the (10$\bar{1}$0) hexagonal NaBeAs surface (P6$_{3}$/mmc, no. 194) (outermost layer Be (out of BeAs), subsurface As (out of BeAs) and 2 Na) was studied in DFT (r2SCAN), where its empty surface states below conduction bottom equals 0.66 eV and its tensile surface stress averaged over directions equals 0.0 N/m.
Within r2SCAN+U, the (010) monoclinic Rb$_{2}$Mn(SO$_{4}$)$_{2}$·6H$_{2}$O surface (P2$_{1}$/c, no. 14) (outermost layer O, subsurface H) is found to have an empty surface states below conduction bottom of 0.12 eV and a tensile surface stress averaged over directions of 0.2 N/m.
the (001) orthorhombic W$_{11}$MoO$_{36}$ surface (Pmmm, no. 47) (outermost layer a half layer of O, subsurface MoO and, on the other side, outermost layer a half layer of O, subsurface O, W$_{2}$O$_{2}$, O, 2 O, WO, 2 O, O, W$_{2}$O$_{2}$, O, 2 O, WO, 2 O, O, W$_{2}$O$_{2}$, O, 2 O and WO) was studied in DFT (r2SCAN), where its empty surface states below conduction bottom equals 0.15 eV and its mean tensile surface stress averaged over directions equals 2.0 N/m.
Within r2SCAN+U, the (101) orthorhombic MgFeCrO$_{4}$ surface (Imma, no. 74) (outermost layer a half layer of Fe, subsurface Mg) is found to have an empty surface states below conduction bottom of 0.98 eV and a tensile surface stress averaged over directions of -1.1 N/m.
The (010) surface of K2NaAlP2 (Ibam) (ending in K over P) was studied in r2SCAN+rVV10, where its empty surface states below conduction bottom equals 0.94 eV and its tensile surface stress averaged over directions equals 0.4 N/m.
the (11$\bar{2}$0) hexagonal Er(OH)$_{3}$ surface (P6$_{3}$/m, no. 176) (outermost layer 2 H, subsurface O and O) was studied in DFT (r2SCAN) (remark: 4f levels left out), where its empty surface states below conduction bottom equals 0.14 eV and its tensile surface stress averaged over directions equals 0.8 N/m.
the (10$\bar{1}$1) hexagonal Ca$_{5}$P$_{3}$H surface (P6$_{3}$/mcm, no. 193) (outermost layer a half layer of Ca$_{2}$H, subsurface P) was studied in DFT (r2SCAN), where its empty surface states below conduction bottom equals 0.12 eV and its tensile surface stress averaged over directions equals 0.1 N/m.
the (10$\bar{1}$4) rhombohedral Na$_{2}$Hf(OH)$_{6}$ surface (R$\bar{3}$, no. 148) (outermost layer H, subsurface OH, NaOH and O) was studied in r2SCAN+rVV10, where its empty surface states below conduction bottom equals 0.50 eV and its tensile surface stress averaged over directions equals 0.3 N/m.
Within r2SCAN+U, the (100) orthorhombic MgFe$_{2}$O$_{4}$ surface (Cmcm, no. 63) (outermost layer MgFe$_{2}$O$_{4}$, subsurface MgFe$_{2}$O$_{4}$) is found to have an empty surface states below conduction bottom of 0.17 eV and a tensile surface stress averaged over directions of 0.1 N/m.
The (001) surface of Y2Co(SO4)2(TeO3)2 (P-1) (ending in half a plane of Co over O) was studied in r2SCAN+U, where its empty surface states below conduction bottom equals 0.97 eV and its tensile surface stress averaged over directions equals -0.1 N/m.
the (001) triclinic NaPTeO$_{5}$ surface (P$\bar{1}$, no. 2) (outermost layer O, subsurface Na) was studied in DFT (r2SCAN), where its empty surface states below conduction bottom equals 0.33 eV and its tensile surface stress averaged over directions equals -0.2 N/m.
Within DFT (r2SCAN), the (010) β-Sr$_{2}$SiO$_{4}$ surface (outermost layer a half layer of Sr$_{2}$O$_{2}$, subsurface Sr) is found to have an empty surface states below conduction bottom of 1.66 eV and a tensile surface stress averaged over directions of 0.8 N/m.